{"formula": "MgFeO2", "sg": "P4/mmm", "xc": "PBEsol+DMFT", "theoretical energy gap [eV]": 3.2}
{"formula": "Ti3VC2Sb2", "sg": "P3m1", "xc": "HSE06", "theoretical energy gap [eV]": 0.0}
{"formula": "LaPtRhGe2", "case": "film with its surfaces parallel to the (100) planes, ≈8-Å-thick layer with the outermost Pt substituted by Ru, indices in the ordered crystal's lattice basis", "xc": "HSE06", "theoretical energy gap [eV]": 0.0}
{"formula": "CoPd5Cu6Sn4", "sg": "Fmmm", "xc": "HISS", "theoretical energy gap [eV]": 0.0}
{"formula": "KNaCuS2", "sg": "Cmc2_1", "xc": "AM05", "theoretical energy gap [eV]": 0.0}
{"formula": "Pd3Te2", "sg": "Ibam", "xc": "HSE06", "theoretical energy gap [eV]": 0.0}
{"formula": "NbO2I", "sg": "Pnma", "case": "atomically thin sheet, 1-layer", "xc": "r²SCAN+rVV10", "theoretical energy gap [eV]": 1.1}
{"formula": "CaMg2Ag4", "sg": "I4/mmm", "xc": "MS-B86bl", "theoretical energy gap [eV]": 0.0}
{"formula": "Nb8Pb", "sg": "I4/mmm", "xc": "PBEsol", "theoretical energy gap [eV]": 0.0}
{"formula": "B2NP", "sg": "Pmn21", "xc": "r2SCAN", "theoretical energy gap [eV]": 0.6}
{"formula": "ZrTaAlC(10-10)", "sg": "P6_3mc", "case": "13.7 Å slab", "xc": "PBEsol", "theoretical energy gap [eV]": 0.0}
{"formula": "ordered Zn0.375Cd0.625Se0.125Te0.875", "sg": "Pmm2", "xc": "M08-SO", "theoretical energy gap [eV]": 2.7}